Simulation summary

β-Si3N4(0001) with 6.0 NH2 and 6.0 NH per nm², band of the symmetric N-H stretch of weakly hydrogen-bonded NH2 bonded to Si (one mode per cell) at the reacting site after the step N-H* + N-Hf(NH2)3* → (N)2Hf(NH2)2* + NH3 (earlier: HfCl4 binds at N-H and loses Cl as HCl, then NH3 replaces the grafted group's Cl with NH2, releasing HCl (three times)), 1.5 nm² cell | GGA-PBEsol (remark: the product may have lower forms) | mean internuclear distance r of the bonds taking part in the stretch 1.021 Å
α-cristobalite SiO$_2$(101) surface with 4.9 single silanol groups per nm², band of the Si-O stretch of O bonded to Hf and Si (mixed with the Hf-O stretch of O bonded to Hf and Si; one mode per cell) at the reacting site before the step O-HfCl3* + Me2NNH2 → O-HfCl2(NHNMe2)* + HCl (earlier: HfCl4 binds at O-H and loses Cl as HCl), cell area 1.6 nm² | rev-vdW-DF2 | mean internuclear distance r of the bonds taking part in the stretch 1.631 Å
surface-hydroxylated α-Al$_2$O$_3$(0001) with bridge-bonded OH at an areal density of 15.3 nm⁻², band of the O-H stretch of weakly hydrogen-bonded OH bonded to two Al (the lower in wavenumber of 2 such; one mode per cell) at the reacting site before the step O-SiMe3* + ZnEt2 → O-ZnEt* + SiMe3Et (earlier: SiMe3(NMe2) binds at O-H and loses NMe2 as HNMe2), cell area 1.4 nm² | GGA-PBEsol | mean internuclear distance r of the bonds taking part in the stretch 0.969 Å
hydroxylated m-HfO$_2$(001) surface at a bridging OH coverage of 7.6 nm⁻², band of the Mo-O stretch of O bonded to Mo (one mode per cell) at the reacting site after the step O-H* + MoO2Cl2 → O-MoO2Cl* + HCl, cell area 1.1 nm² | r2SCAN+rVV10 (remark: the product may have lower forms) | mean internuclear distance r of the bonds taking part in the stretch 1.689 Å | Cartesian interatomic force constant along the bond 47.0 eV/Å²
a-InGaZnO$_4$ terminated by OH at an areal density of 6.9 nm⁻², band of the symmetric Ga-C stretch of CH3 bonded to Ga (one mode per cell) at the reacting site before the step O-GaMe2* + H2O → O-GaMe(OH)* + CH4 (earlier: GaMe3 binds at O-H and loses Me as CH4), cell area 1.2 nm² | GGA-PBEsol (remark: one small patch, and a learned potential made the glass) | mean internuclear distance r of the bonds taking part in the stretch 1.951 Å
clean Cu(100), band of the antisymmetric C-H stretch of CH3 bonded to Si (6 modes per cell) at the reacting site after the step SiMe3(NMe2) → SiMe3* + NMe2*, cell area 1.0 nm² | rev-vdW-DF2 (remark: the product may have lower forms) | mean internuclear distance r of the bonds taking part in the stretch 1.104 Å
(OH + H)/Si(100)-(2×1) with one pair on every dimer and all pairs oriented alike along the row, band of the Si-O stretch of O bonded to Mo and Si (mixed with the Mo-O stretch of O bonded to Mo and Si; one mode per cell) at the reacting site after the step O-H* + MoO2Cl2 → O-MoO2Cl* + HCl, cell area 1.2 nm² | r2SCAN+rVV10 (remark: the product may have lower forms) | mean internuclear distance r of the bonds taking part in the stretch 1.683 Å | Cartesian interatomic force constant along the bond 17.4 eV/Å² | fraction of the band's vibrational character from the assigned motion 49 %
clean Ru(0001), band of the symmetric Ru-F stretch of F bonded to three Ru (one mode per cell) at the reacting site after the step WF6 → WF5* + F*, cell area 1.0 nm² | GGA-PBEsol (remark: the product may have lower forms) | mean internuclear distance r of the bonds taking part in the stretch 2.233 Å